compound; symmetry; functional; result
Nb5Se4; I4/m, no. 87; r2SCAN; "Nb 4d PDOS at EF (states/eV/Nb atom) 0.81; Se 4p PDOS at EF (states/eV/Se atom) 0.12"
C10H6Cl6HgN2; P-4b2, no. 117; r2SCAN+rVV10; energy spacing of the two uppermost valence bands 0.00 eV
LaHf2N3; P-3m1, no. 164; r2SCAN; "La 5d PDOS at EF (states/eV/La atom) 0.46; La 4f PDOS at EF (states/eV/La atom) 0.12; Hf 5d PDOS at EF (states/eV/Hf atom) 0.26; N 2p PDOS at EF (states/eV/N atom) 0.063"
CaSn(SO4)2; P-3m1, no. 164; HSE06; computed band gap 4.8 eV
Ba2Ti4O9F2; C2/m; r2SCAN; "occupation n_5p per Ba atom 5.9; centre of gravity of the occupied Ba 5p states with respect to the top of the valence band -9.98 eV; occupation n_3d per Ti atom 2.0; centre of gravity of the occupied Ti 3d states with respect to the top of the valence band -2.97 eV; occupation n_2p per O atom 4.9; centre of gravity of the occupied O 2p states with respect to the top of the valence band -2.08 eV"
Sr3NiIr2O9; P-3m1, no. 164; r2SCAN+U; "occupation n_3d per Ni atom 8.1; normalized first moment of the occupied Ni 3d projected density of states about EF -4.03 eV; occupation n_5d per Ir atom 6.3; normalized first moment of the occupied Ir 5d projected density of states about EF -4.94 eV; occupation n_2p per O atom 5.1; normalized first moment of the occupied O 2p projected density of states about EF -3.90 eV"
CaMn2O4; Fddd; HSE06; computed band gap 3.6 eV
Ti3TaZn2; Pmmm, no. 47; r2SCAN; "main component Vzz of the EFG tensor at Ta 13.0 ×10²¹ V/m²; η of the EFG at Ta 0.16; size of the Ta NMR quadrupolar coupling CQ 1000 MHz; highest ν_NQR(Ta) 214 MHz; main component Vzz of the EFG tensor at Zn 2.77 ×10²¹ V/m²; η of the EFG at Zn 0.52"
TlTa2S4; Imm2, no. 44; r2SCAN; "nearest-neighbour Ta–S distance 2.46 Å; nearest-neighbour Tl–S distance 3.14 Å"
Tl2BiInCl6; R3, no. 146; HSE06; computed band gap 2.8 eV
Y2Rh4Zn2B; I4/mmm, no. 139; r2SCAN; bulk resistivity times mean free path along the axis where the product is largest 15.2 ×10⁻¹⁶ Ω m²
K3Zn2O4; C2/c, no. 15; r2SCAN; cell volume per atom 16 Å³ per atom
NdPt2Ge2; I4/mmm, no. 139; r2SCAN; "average Bader volume per Nd atom 19.5 Å^3; average Bader volume per Pt atom 21.7 Å^3; average Bader volume per Ge atom 16.3 Å^3"
ZnPdCl6; P-31c, no. 163; r2SCAN+rVV10; "valence-band hole effective mass within the ab plane 4.9 m₀; m*h,∥c 4.0 m₀"
CaAuZnAl2; I4mm; r2SCAN; "average Bader charge of Ca 1.42 e; average Bader charge of Au -2.50 e; average Bader charge of Zn -1.31 e; average Bader charge of Al 1.19 e"
C17H16Cl2N2; P-1; r2SCAN+rVV10; cell volume per atom 10 Å³ per atom
V4Mn3Fe; Pmmm, no. 47; r2SCAN; "main component Vzz of the EFG tensor at Fe 0.64 ×10²¹ V/m²; η of the EFG at Fe 0.24"
Co3CuGa4; P4/mmm, no. 123; r2SCAN; "d ln μ/d ln V of the magnetic moment μ 2.19; bulk modulus −V(∂P/∂V) 165 GPa"
CaIrGe2Si; I4mm, no. 107; r2SCAN; "average Bader charge of Ca 1.43 e; average Bader charge of Ir -1.62 e; average Bader charge of Ge -0.01 e; average Bader charge of Si 0.21 e"
TiPtSi; F-43m, no. 216; r2SCAN; band gap Eg neglecting spin-orbit coupling (r2SCAN) 1.09 eV
HfPt4Cu3; I4/mmm, no. 139; r2SCAN; "density of states at the Fermi level with spin-orbit coupling 0.38 per eV per atom; cohesive energy per atom with spin-orbit coupling (SOC) 5.35 eV atom⁻¹"
TiGeSe; P4/nmm; r2SCAN; "color coordinate L* 77; a* (CIELAB colour) 0.00; yellowness (b*) 0.00; CIELAB chroma 0.00"
C21H14ClNO; P-1; r2SCAN+rVV10; "E_hull 233 meV atom⁻¹; cohesive energy per atom 5.39 eV atom⁻¹; mass per unit volume 1.45 g/cc"
Fe2NbSn; Fm-3m, no. 225; r2SCAN; "wavelength of the reflectance dip 560 nm; minimum reflectance of the dip 46 %"
YNiSi3; Cmmm, no. 65; r2SCAN; "reflectance at a wavelength of 450 nm 51 %; reflectance at a wavelength of 550 nm 51 %; reflectance at a wavelength of 633 nm 51 %; reflectance at a wavelength of 650 nm 50 %"
Mg3Ag2Zn2Ga4; P-3m1, no. 164; r2SCAN; mass per unit volume 5.75 g/cc
Y4P3Te; P63/mmc; r2SCAN; "occupation n_4d per Y atom 2.0; occupation n_3p per P atom 4.0; normalized first moment of the occupied P 3p projected density of states about EF -3.08 eV; occupation n_5s per Te atom 1.7; normalized first moment of the occupied Te 5s projected density of states about EF -12.29 eV; occupation n_5p per Te atom 4.6"
Pb2YSbO6; Fm-3m, no. 225; r2SCAN; "occupation n_5s per Sb atom 0.6; centre of gravity of the occupied Sb 5s states with respect to the top of the valence band -7.31 eV; occupation n_5p per Sb atom 1.0; centre of gravity of the occupied Sb 5p states with respect to the top of the valence band -4.18 eV; occupation n_2p per O atom 5.0; centre of gravity of the occupied O 2p states with respect to the top of the valence band -1.82 eV"
Ba2Nd2Cu2Ti2O11; P4/mmm, no. 123; r2SCAN; valence-band hole effective mass within the ab plane 0.39 m₀
In2Nb3F9; C2/m, no. 12; r2SCAN; "average Bader volume per In atom 31.1 Å^3; average Bader volume per Nb atom 12.4 Å^3; average Bader volume per F atom 15.7 Å^3"
Ba2Cu3O4I2; I4/mmm, no. 139; r2SCAN; total magnetic moment per atom 0.1 Bohr magnetons per atom
V4Ir2CN; P-3m1, no. 164; r2SCAN; "ε″ (interband, 0.5 eV) 81; ε″ (interband, 0.75 eV) 53; ε″ (interband, 1 eV) 52; ε″ (interband, 1.25 eV) 46; ε″ (interband, 1.5 eV) 39; ε″ (interband, 2 eV) 43"